Calculated properties

Task: estimate the r2SCAN result for a (10-13)-oriented ZrBeB surface (#194).
Answer: surface energy 2.67 J/m²